compound	symmetry	theory	remark	result
Ir1 Li2	P6/mmm	phonons alone in r2SCAN, at 300 K	-	electronic mean free path ℓ at T = 300 K calculated with r²SCAN 34.6 nm
Ca1 N2 Zr1	R$\bar{3}$m	PET-OMAD	-	thermal pressure coefficient at 300 K from a machine-learning potential 4.26 MPa/K
Ba1 K1 O6 Sb2	Fm$\bar{3}$m	phonons alone in PBEsol, at 300 K	-	electron mean free path at 300 K 7.8 nm
Rb5LaO4	Pmmn	DFT-r2SCAN	-	clamped-ion permittivity ε$_∞$ computed with the r2SCAN functional 2.92
HgMoO$_4$ (mercury(II) molybdate)	C2/c	DFT-r2SCAN	-	electronic contribution to the dielectric constant 5.02
Ho2ZnTiO6	P21/m	DFT-PBEsol	4f levels left out	calculated E$_g$ 2.35 eV
Br3 Cd2 Ga1 Te2	P3m1	DFT-r2SCAN	-	V/N 31.5 A^3/atom
Au2 H6 K1 Na1	I$\bar{4}$m2	DFT-HSE06	-	calculated direct band gap 1.73 eV
B2 Na2 O6 Zr1	R$\bar{3}$	DFT-r2SCAN	-	density ρ 3.43 g/cm3; energy relative to competing phases -10 meV per atom; cohesive energy 6.19 eV per atom
Mg1 Sb2 Sn1	P$\bar{4}$m2	r2SCAN+rVV10	-	net magnetic moment μ 0.00 μB per atom
Cl1 In1 Pb2 Se2	P6$_3$mc	r2SCAN+rVV10	-	net magnetic moment μ 0.00 μB per atom
ZnTiN2	Pna21	DFT-r2SCAN	-	density ρ 4.90 g/cm3; cohesive energy 5.00 eV per atom
Pd1 Pt1 Zn2	P4/mmm	DFT-r2SCAN	-	calculated E$_g$ 0.00 eV
O7 Rb2 Sb4	P$\bar{1}$	DFT-r2SCAN	-	calculated E$_g$ 1.62 eV
beta-mercuric chromate	-	an optimally tuned hybrid (PBE-based, with a spin-orbit correction)	-	calculated difference between the minimum direct gap and the fundamental gap with the optimally tuned hybrid functional 0.00 eV
ThNBr	P4/nmm	HSE06+D3	-	net magnetic moment μ 0.00 μB per atom
D03 tricopper antimonide	-	DFT-r2SCAN	-	V/N 14.7 A^3/atom
LiInSe$_2$ (lithium indium diselenide)	Pna2$_1$	r2SCAN+rVV10	-	electron effective mass 0.27 m_0
In2SiF6	Fm-3m	the Bethe-Salpeter equation (on r2SCAN's bands)	-	BSE binding energy of the lowest singlet exciton 0.729 eV; energy separation from S$_1$ to the first bright excitonic state 0.000 meV; first bright exciton's total oscillator strength 12.48 per nm³; f$_{osc}$ (first bright exciton, optimal polarization) 12.5 per nm³; singlet–triplet exchange splitting of the lowest exciton 1219.7 meV
tetrarooseveltite (bismuth arsenate)	-	DFT-r2SCAN	-	net magnetic moment μ 0.00 μB per atom
As4 Br1 Na1 O6	P6/mmm	r2SCAN+rVV10	-	net magnetic moment μ 0.00 μB per atom
G-phase Mg$_6$Ni$_{16}$Si$_7$	-	DFT-r2SCAN	-	net magnetic moment μ 0.00 μB per atom
In1 Pd2 Tb2	Immm	a learned potential, Reuss's bound at 300 K, on a structure that the potential relaxed and DFT didn't	-	K$_R$ (300 K, MLIP) 92.8 GPa
Zr3Os2Pt	P-3m1	DFT-PBE	-	calculated E$_g$ 0.00 eV
B1 C2 Li1	Cmcm	DFT-r2SCAN	-	V/N 8.2 A^3/atom
CsRh2S2	I4/mmm	DFT-r2SCAN	-	V/N 22.2 A^3/atom
B2 C4 Cs1	Amm2	DFT-r2SCAN	-	ΔE$_f$ -0.04 eV per atom
Al1 Li1 Pd2	Fm$\bar{3}$m	r2SCAN, from the optical spectrum	-	conduction-electron plasma energy 7.37 eV
B6 O13 Zn4	I$\bar{4}$3m	r2SCAN+rVV10	-	ΔE$_f$ -2.35 eV per atom
Th2(CN2)N2	P63/mmc	DFT-r2SCAN	without LO-TO splitting	maximum zone-center phonon frequency (no LO-TO splitting) 2188 cm-1
CaPt2Si2	I4/mmm	DFT-r2SCAN	-	−ε$_1$/ε$_2$ at 532 nm 0.61; power reflection coefficient at 532 nm 54 %; luminous transmittance in daylight (10 nm film) 45 %; ΔR between polarizations at 532 nm 15 points
B1 Ca1 La1 O4	P$\bar{6}$2m	DD-r2SCANH with spin-orbit coupling	-	calculated E$_g$ 6.19 eV